Simulation summary

Within RPBE-D3//r2SCAN+rVV10, TaCl5 adsorbed on the clean anatase TiO2(101) surface (molecularly adsorbed at 0.86 per nm²) (remark: not checked against measurements) is found to have an adsorbate binding energy Eb (more negative = stronger binding) of -1.64 eV.
chromium at the coincidence-lattice interface of copper (111) with the (0001) face of β-phase Si3N4 (substituting on the most compressed Cu site, one solute atom per 0.50 nm², matched at 9:1 surface cells, rotated by 0°, Si3N4 strained by -0.3% and -0.3%) was studied in r²SCAN (remark: not checked against measurements; an idealized interface, with no sites tried inside the Si3N4), where its segregation energy ΔE_seg from a bulk Cu substitutional site (negative if bound) equals 0.06 eV.
Within LAK on r2SCAN geometries, an O atom (bonded to 4 Zn; 3.39 Å from the defect) at interstitial H (charge +1; as a hydroxyl; nearest metals Zn at 2.4 Å, Zn at 2.6 Å, Zn at 2.6 Å, Zn at 2.6 Å and Zn at 2.7 Å) in amorphous Ga-Zn oxide (Ga:Zn = 1:5) (remark: such values missed their lab check; a learned potential made the glass) is found to have a C_Q(¹⁷O) of 3.51 MHz.
Within HISS, platinum incorporated on the silicon sublattice in beta-Si3N4 (μ_tot(q = -1) = 1 μB, μ_tot(q = -2) = 0 μB) (remark: the spin is unsure; this method missed its lab check) is found to have a (2−/−) double acceptor level above the valence band of 3.73 eV and a (2−/−) double acceptor level below the conduction band of 2.90 eV.
SiH3CH2CHCH2 adsorbate on PtSi(011) with Si termination, indexed with axes b < a < c was studied in detailed balance with unit sticking on r2SCAN+rVV10//rev-vdW-DF2 (remark: the same calculation in rev-vdW-DF2 missed its lab check on binding energies), where its log10 of the desorption rate constant in s⁻¹ at 200 °C equals -2.6, its log10 of the desorption rate constant in s⁻¹ at 300 °C equals 1.0 and its log10 of the desorption rate constant in s⁻¹ at 400 °C equals 3.5.
The reaction Si-H* + Hf(NMe2)4 → Si-NMe2* + HfH(NMe2)3 (Hf(NMe2)4 = tetrakis(dimethylamido)hafnium) at a full inhibitor layer of butylphosphonic acid (bound by BuPO3H2 + H* → PC4H10O3* + H2; 5.1 per nm²), less one molecule per cell, on silicon (100) surface, 2×1 dimer reconstruction, with one hydrogen atom on each dimer atom (lateral cell area 1.18 nm², under 10 Pa of gas) was studied in transition-state theory on HSE06-D3(BJ)//r2SCAN+rVV10 (remark: not checked against measurements; a structure isn't fully relaxed; a surface atom is drawn up, over an unknown barrier; from a constrained structure, not a true saddle; other bonds change too; the final products' energy is unknown; with estimated vibrations), where its log10(r_net / s⁻¹) per site at 150 °C, competing reactions neglected equals -56.1, its log10(r_net / s⁻¹) per site at 250 °C, competing reactions neglected equals -46.5 and its log10(r_net / s⁻¹) per site at 350 °C, competing reactions neglected equals -40.0.
The reaction [C6H5N]H* + Ta(NMe2)5 → [C6H5N]Ta(NMe2)4* + HNMe2 (Ta(NMe2)5 = pentakis(dimethylamido)tantalum) at a full inhibitor layer of aniline (bound by aniline → C6H6N* + ½ H2; 1.9 per nm²), less one molecule per cell, on bare Ru(0001) surface (lateral cell area: 1.57 nm²) was studied in r2SCAN+rVV10 (remark: not checked against measurements), where its ΔETS (vs. separated reactants) equals -0.17 eV, its surface reaction barrier starting from the adsorbed state equals 1.22 eV, its reaction energy before product desorption, relative to the separated reactants equals -0.97 eV and its reaction energy to the fully separated products, referenced to the separated reactants equals -1.11 eV.
Within LC-ωPBE, a threefold-coordinated Ge atom with one dangling bond and three Ge neighbours, near the interface between GeO2 and Ge(001) (model no. 2) (0.2 Å into the Ge from interface 2, total charge 0, reaction: Ge• + H2 → Ge-H + H) (remark: one path at one site in one model; the released atom ends up bonded, not free; not checked against measurements) is found to have an EIS − E(DB⁰) − E(H2, gas) of 0.16 eV, a transition-state energy relative to the isolated neutral dangling bond and gas-phase H2 of 1.40 eV, an EFS − E(DB⁰) − E(H2, gas) of -0.12 eV and a reaction energy for infinitely separated reactants and products of 1.18 eV.